| formula | symmetry | case | method | result |
|---|---|---|---|---|
| aluminium nitride (AlN) | P63mc | ordered alloy with Fe on 1 of 8 Al sites, WZ structure, P3m1 Al7FeN8 cell, charge state q = 0 | r²SCAN | mean lattice parameter ⟨a⟩ (host-cell basis) 3.120 Å; average lattice constant ⟨c⟩ in terms of the host cell 5.006 Å; local magnetic moment on Fe 3.89 μ_B; misfit volume per Fe solute atom with respect to the pure host 2.7 Å^3 |
| gallium monoarsenide (GaAs) | F-43m | ordered alloy with Al on 1 of 8 Ga sites, charge-neutral Ga7AlAs8 cell with F-43m symmetry | r²SCAN | mean lattice parameter ⟨a⟩ (host-cell basis) 5.671 Å; misfit volume per Al solute atom with respect to the pure host 0.2 Å^3 |